Computed values

Task: estimate the SCAN result for a neutral Li interstitial defect (Li<sub>i</sub>) in rhombohedral Ga<sub>3</sub>PO<sub>7</sub> (space group R3m) (33-site supercell, all Δμ = 0 relative to the elemental phases) (remark: doubtful: it includes the strain energy of another functional's geometry).
Answer: defect formation energy 0.86 eV

Task: estimate the HSE06 result for willemite-II Si3N4 (space group I-43d).
Answer: calculated widest gap near the Fermi level 5.430 eV and calculated gap between filled and empty levels 5.430 eV
Measurements on Si3N4 (amorphous) find a band gap of 5.0 eV (stoichiometric).